1. ZnxCd1−xSe (x = 0.5625)/Zn0.8125Cd0.125Mg0.0625Se heterostructure (substrate: Zn0.75Cd0.25Se(001)): HSE06 with spin–orbit coupling conduction-band offset (Zn0.8125Cd0.125Mg0.0625Se minus Zn0.5625Cd0.4375Se) 0.302 eV, valence-band offset (Zn0.5625Cd0.4375Se minus Zn0.8125Cd0.125Mg0.0625Se) 0.0683 eV, computed bandgap of Zn0.5625Cd0.4375Se 1.79 eV, computed bandgap of Zn0.8125Cd0.125Mg0.0625Se 2.16 eV